The recoil ejection of Cl from the surface of pristine Cu(100) after an uptake of 1.0 Cl atoms nm⁻² (kick along the outward normal to the Cl atom, which has 4 Cl-Cu bonds to the surface and is outermost, 1.01 nm² cell at 0 K) was studied in r2SCAN molecular dynamics (remark: not checked against measurements; the fragment may still share charge with the slab where its flight was stopped), where its estimated final outward KE of ejected Cl following a recoil of 3.771 eV equals 0.10 eV.